DFT results

Q: What does DFT (r2SCAN) give for cubic MnV2O4?
A: The ΔE_f is -2.48 eV per atom.

Task: estimate the r²SCAN+U result for FeSn(BO3)2 (R-3).
Answer: total magnetic moment per atom 0.00 μ_B/atom

Q: What does HSEsol give for Mg4CdS5 (I4/mmm)?
A: The ΔE_f is -1.42 eV per atom.

Task: estimate the r²SCAN+U result for Ac2MgVO6 (R-3).
Answer: total magnetic moment per atom 0.10 μ_B/atom

Task: estimate the hybrid DFT (HSE06) result for NaPS3 (R-3).
Answer: computed lowest direct bandgap 1.89 eV, crystallographic density D_x 2.58 g/cm3 and energy above the lowest-energy combination of other phases 288 meV/atom

Q: What does DFT (PBE) give for Cr4GeS8 (F-43m)?
A: The cell volume per atom is 18.3 Å3/atom.

Task: estimate the DFT (r2SCAN) result for BeSnP2 (I-42d).
Answer: total magnetic moment per atom 0.00 μ_B/atom

Q: What does DFT (r2SCAN) give for YPtGa4 (Cmcm)?
A: The total magnetic moment per atom is 0.00 μ_B/atom.

Task: estimate the DFT (r2SCAN) result for AgBe3AlO5 (R3m).
Answer: cell volume per atom 8.4 Å3/atom

Task: estimate the DFT (r2SCAN) result for HgFe2S4 (P-42m).
Answer: total magnetic moment per atom 0.00 μ_B/atom

Task: estimate the hybrid DFT (HSE06) result for CeOBr2 (P6_3/mmc).
Answer: computed lowest direct bandgap 2.05 eV

Q: What does hybrid DFT (HSE06) give for CsKPd2F6 (Fm-3m)?
A: The computed VBM–CBM gap is 3.63 eV.

Task: estimate the hybrid DFT (HSE06) result for CsCa2Cl5 (I4/mcm).
Answer: computed VBM–CBM gap 6.45 eV

Q: What does r²SCAN+rVV10 give for Ba2AuN (Cmcm)?
A: The computed VBM–CBM gap is 0.00 eV.

Q: What does DFT (r2SCAN) give for Hf2Ti3Al (P-6m2)?
A: The crystallographic density D_x is 7.78 g/cm3, the energy above the lowest-energy combination of other phases is 105 meV/atom, the crystal binding energy relative to isolated atoms is 5.15 eV per atom and the density of states at the Fermi energy is 0.94 per eV per atom.

Task: estimate the a learned potential, which relaxed it where DFT didn't result for LiAgVO4 (I2_12_12_1).
Answer: MLFF-relaxed volume 11.40 Å3/atom, energy of formation from structural optimisation using only a machine-learning force field -1.696 eV per atom and energy above hull after MLIP-only relaxation 108 meV/atom